DFT results

When the (11-20) surface of Mg2Cd3STe4 in R3m (8.9 Å film) is calculated with r2SCAN meta-GGA, the IP is 5.75 eV.
When weberite-type Ag2Te2O7 is calculated with r2SCAN meta-GGA, the N(E) within ~0.4 eV of E_F is 0.305 states/eV per atom.
We ran TASK on orthorhombic Sb2OS2 in Cmc2_1, No. 36 and found that its median energy of optical transitions is 4.733 eV.
When a neutral vacant sulfur site (VS) (next to 6 Sr) in trigonal RaSr2S3 in P-3m1, No. 164 (24-atom supercell, referenced to the pure elements) is calculated with r2SCAN meta-GGA, the E_f is 5.37 eV.
We ran DFT (PBEsol) on a platinum substitutional on ruthenium (PtRu) in hexagonal Mg3Ru2Ga3 in P-62m, No. 189 (substituted fraction x = 1/6) and found that its substitution energy is -0.88 eV.
We ran vdW-DF2 on As substituting for Te in Mo3S3Se2Te in P3m1 (1 in 4) and found that its substitution energy is 0.08 eV.
We ran r2SCAN meta-GGA on a neutral silicon-on-niobium antisite defect (SiNb) in tetragonal NbWGeSi3 in P4mm, No. 99 (24-atom supercell) and found that its mean radial displacement of the defect's first coordination shell (positive outward) is 0.036 angstrom and its largest displacement magnitude among host-lattice atoms is 0.115 angstrom.
When tetragonal CdHg4Se2Te3 in I-4m2, No. 119 is calculated with Stillinger-Weber (force field), the bulk modulus B_0 is 46 GPa.
When a (110)-oriented surface of cubic NbW2Mo in F-43m, No. 216 (d_slab = 11.2 Å) is calculated with HSE12, the workfunction is 4.72 eV.
We ran HSE06 hybrid DFT on the (100) surface of Zn5S4Se in I-4m2 (3.8 Å film) and found that its calculated band gap is 3.72 eV.
We ran PET-OMat-S (machine-learned potential) on Fe9Al2In10 in C2 and found that its atomic volume is 17.3 Å³/atom.
We ran HSE06 hybrid DFT on tetragonal Ba2AuTe2F2 in P-4m2, No. 115 and found that its N(E) within ~0.4 eV of E_F is 0.374 states/eV per atom.
We ran r2SCAN meta-GGA on a bismuth substitutional on polonium (BiPo) in cubic YPo in Fm-3m, No. 225 (with 6.25% bismuth) and found that its lattice constant a is 6.338 angstrom, its mean dopant-site bond length (CN = 6) is 3.085 angstrom and its relative variation of the volume per atom is 0.059 %.
When a (010)-oriented surface of monoclinic Sc2Au6In in C2/m, No. 12 (d_slab = 15.0 Å) is calculated with DFT (PBEsol), the workfunction is 4.59 eV.
When a (100)-oriented surface of monoclinic TiSiNbGe3 in C2, No. 5 (d_slab = 4.3 Å) is calculated with PET-OMat-S (machine-learned potential), the specific surface energy is 1.12 J/m^2.
We ran r²SCAN+SOC on an antimony substitutional on arsenic (SbAs) in monoclinic Sr2Ru2As2N in C2/m, No. 12 (substituted fraction x = 1/8) and found that its N(E) within ~0.4 eV of E_F is 0.479 states/eV per atom.
We ran TM on a (100)-oriented surface of orthorhombic Zr2CSi in Pmn2_1, No. 31 (d_slab = 6.4 Å) and found that its N(E) within ~0.2 eV of E_F is 0.449 states/eV per atom.
We ran AM05 on the (100) surface of Ca2Au2Cu in Immm (4.2 Å film) and found that its calculated band gap is 0.00 eV.
We ran r2SCAN meta-GGA on neutral interstitial yttrium (Y_i) in rhombohedral Y8CGe3Te4 in R-3m, No. 166 (32-atom supercell, referenced to the pure elements) (remark: doubtful) and found that its E_f is 2.49 eV.
We ran HSE06+D3 on a two-dimensional crystal of monoclinic VTeI in P2_1/m, No. 11 (number of layers: 2) and found that its average nearest-neighbor distance is 2.695 angstrom, its distance between the outermost atomic planes is 10.39 angstrom and its avg. interlayer spacing is 6.860 angstrom.
When the (11-20) surface of KUF6 in R-3 (11.5 Å film) is calculated with HISS, the IP is 10.32 eV.
We ran HISS on a thin (11-20)-oriented layer of SrAgCu (~11 Å thick) (remark: doubtful) and found that its N(E) within ~0.2 eV of E_F is 0.343 states/eV per atom.
When a niobium substitutional on lanthanum (NbLa) (site 1 of 2) in cubic La2O3 in Ia-3, No. 206 (substituted fraction x = 1/16) is calculated with r2SCAN meta-GGA, the lattice constant a is 11.28 angstrom, the mean dopant-site bond length (CN = 6) is 2.116 angstrom and the relative variation of the volume per atom is -2.727 %.
We ran DFT-LDA on FeRhNi2 in P4/mmm (remark: doubtful: it includes the strain energy of another functional's geometry) and found that its heat of formation is 0.00 eV/atom.